{"formula": "am-SiO2 with a surface concentration of 4.1 Si-CH3 moieties per nm²", "case": "surface Si atom (bonded to 3 O, and to C of the adsorbate; 1.9 Å below the adsorbate-free surface's top heavy atom) beside reacted 3-hexyne (turned into C7H13 (with CH3 from the slab, on Si)), at a coverage of 0.69/nm²", "xc": "PBEsol ΔSCF on r²SCAN+rVV10 geometries", "remark": "its lab check passed, but had no case like this; one small patch, and a learned potential made the glass; other products may be lower", "silicon 2p3/2 ionisation energy referred to the adsorbate-free surface's vacuum level after calibration against a single measured line [eV]": 107.01, "ΔBE(Si 2p3/2) vs. the substrate peak [eV]": -0.82}
{"formula": "clean (100) surface of silicon with p(2×2) ordering of buckled dimers", "case": "surface Si atom (bonded to 3 Si, and to N of the adsorbate; 1.5 Å below the adsorbate-free surface's top heavy atom) beside reacted NF3 (split into N (on Si) and 3 × F (on Si)), at a coverage of 0.85/nm²", "xc": "HSE06 ΔSCF on r²SCAN+rVV10 geometries", "remark": "other products may be lower", "silicon 2p3/2 ionisation energy referred to the adsorbate-free surface's vacuum level after calibration against a single measured line [eV]": 105.08, "ΔBE(Si 2p3/2) vs. the substrate peak [eV]": 0.78}
{"formula": "clean (010)-oriented NiSi surface (Pnma convention, b shorter than a and c)", "case": "surface Si atom (bonded to 4 Ni and Si, and to Cl of the adsorbate; 0.1 Å above the adsorbate-free surface's top heavy atom) beside reacted GaCl3 (split into Cl2Ga (on Ni and Si) and Cl (on Si)), at a coverage of 0.89/nm²", "xc": "r²SCAN ΔSCF on r²SCAN+rVV10 geometries", "remark": "its lab check passed, but had no case like this; the thin slab distorts; the surface is metastable, as it has a lower form; other products may be lower", "Fermi-referenced Si 2p3/2 XPS binding energy calibrated to a single measured peak [eV]": 99.77, "ΔBE(Si 2p3/2) vs. the substrate peak [eV]": 0.21, "Si 2p3/2 XPS shift due to initial-state effects, measured from the substrate's own peak [eV]": 0.11, "screening component of the substrate-referenced silicon 2p3/2 binding-energy shift [eV]": 0.10}
{"formula": "amorphous Si3N4 (NH2: 4.3 nm⁻², NH: 4.3 nm⁻²)", "case": "surface Si atom (bonded to 4 N; 3.5 Å below the adsorbate-free surface's top heavy atom) beside reacted HfBr4 (split into Br3Hf (on N) and Br (on Si)), at a coverage of 0.86/nm²", "xc": "PBEsol ΔSCF on r²SCAN+rVV10 geometries", "remark": "its lab check passed, but had no case like this; one small patch, and a learned potential made the glass; the surface is metastable, as it has a lower form; other products may be lower", "silicon 2p3/2 ionisation energy referred to the adsorbate-free surface's vacuum level after calibration against a single measured line [eV]": 105.17, "ΔBE(Si 2p3/2) vs. the substrate peak [eV]": 0.07}
{"formula": "adsorbate-free CoSi2(111) cut to expose an intact Si-Co-Si sandwich layer", "case": "surface Si atom (bonded to 3 Co and 2 Si, and to O of the adsorbate; level with the adsorbate-free surface's top heavy atom) beside intact adsorbed acetylacetone (enol), at a coverage of 0.91/nm²", "xc": "RPBE ΔSCF on r²SCAN+rVV10 geometries", "remark": "its lab check passed, but had no case like this", "Fermi-referenced Si 2p3/2 XPS binding energy calibrated to a single measured peak [eV]": 99.76, "ΔBE(Si 2p3/2) vs. the substrate peak [eV]": 0.26}